First-principles data

With MACE-MPA-0 (machine-learned potential), we obtain for monoclinic Ti2Ta2W2C3 [C2/m, #12] a Hill shear modulus of 93.93 GPa, a Young's modulus E in the Hill approximation of 251.2 GPa, a polycrystalline Poisson's ratio ν (Hill average) of 0.337, a polycrystalline longitudinal sound velocity of 5.597 km s⁻¹, a speed of sound (shear waves, polycrystal) of 2.774 km s⁻¹ and an elastic Debye temperature θ_D of 394.0 K.
Calculations on cubic La3Ag3Bi4 [I-43d, #220] with MACE-MPA-0 (machine-learned potential) yield a Hill shear modulus of 28.85 GPa, a Young's modulus E in the Hill approximation of 73.51 GPa, a C11 of 90.05 GPa, a C12 of 36.29 GPa, a C44 of 30.24 GPa and a polycrystalline Poisson's ratio ν (Hill average) of 0.274.
Calculations on trigonal RbAgPtF6 [P312, #149] with PET-MAD-S 1.6 (machine-learned potential) yield a Hill shear modulus of 4.70 GPa, a Young's modulus E in the Hill approximation of 13.22 GPa, a C11 of 39.99 GPa, a C12 of 35.09 GPa, a C13 of 17.98 GPa and a C33 of 21.14 GPa.
With EAM (force field), we obtain for TaCo6Ag5 [Cmmm] (remark: doubtful: it relaxed to a cell whose proportions differ from the given one's by over 8%) a Hill shear modulus of 50.26 GPa, a Young's modulus E in the Hill approximation of 135.7 GPa, a polycrystalline Poisson's ratio ν (Hill average) of 0.350, a polycrystalline longitudinal sound velocity of 4.583 km s⁻¹, a speed of sound (shear waves, polycrystal) of 2.199 km s⁻¹ and an elastic Debye temperature θ_D of 303.3 K.
With WC, we obtain for LiAlC4N4 [P-43m] a Hill shear modulus of 2.88 GPa, a Young's modulus E in the Hill approximation of 8.33 GPa, a C11 of 27.16 GPa, a C12 of 24.19 GPa and a C44 of 4.48 GPa.
With DFT (PBEsol), we obtain for KInS [Cmcm] a Hill shear modulus of 14.50 GPa, a Young's modulus E in the Hill approximation of 37.57 GPa, a polycrystalline Poisson's ratio ν (Hill average) of 0.296, a polycrystalline longitudinal sound velocity of 3.692 km s⁻¹, a speed of sound (shear waves, polycrystal) of 1.988 km s⁻¹ and an elastic Debye temperature θ_D of 217.4 K.
Calculations on orthorhombic HfTi2Pd4Sb4 [Ama2, #40] with PET-OMat-S (machine-learned potential) yield a Hill shear modulus of 36.23 GPa, a Young's modulus E in the Hill approximation of 97.13 GPa, a polycrystalline Poisson's ratio ν (Hill average) of 0.340, a polycrystalline longitudinal sound velocity of 4.296 km s⁻¹, a speed of sound (shear waves, polycrystal) of 2.114 km s⁻¹ and an elastic Debye temperature θ_D of 251.8 K.
With PET-OMat-S (machine-learned potential), we obtain for RuNi6Pd2 [Immm] a Hill shear modulus of 79.72 GPa, a Young's modulus E in the Hill approximation of 208.0 GPa, a polycrystalline Poisson's ratio ν (Hill average) of 0.304, a polycrystalline longitudinal sound velocity of 5.317 km s⁻¹, a speed of sound (shear waves, polycrystal) of 2.819 km s⁻¹ and an elastic Debye temperature θ_D of 406.9 K.